Computed values

Task: estimate the PBEsol result for Ta$_{4}$Co$_{6}$RhCu (Cm, #8).
Answer: net magnetic moment 0.18 μB/atom